{"formula": "Ir thermal ALD on Ir(111) with Ir(CH2CHCH2)3 as the precursor and H2O as the co-reactant", "case": "doses: 10 Pa for 2 s then 100 Pa for 10 s, with 5 s purges", "xc": "a mean-field microkinetic model on r2SCAN+rVV10//rev-vdW-DF2 (worse than guessing on published processes)", "remark": "this model missed its lab check; the precursor already loosens a ligand as it lands; the model has no sink for the precursor's carbon, so any that stays limits growth; self-limited growth", "net areal density of Ir atoms added per cycle at 300 °C [atoms/nm²]": 1.9}